{"compound": "one Xe atom on free-standing pristine hexagonal bilayer SiO2", "system": "at the transition state for passing through", "method": "r2SCAN+rVV10", "widening of the opening (mean in-plane move of the nearest O atoms away from the guest) [Å]": 0.20, "widening of the opening (mean in-plane move of the nearest Si atoms away from the guest) [Å]": 0.07}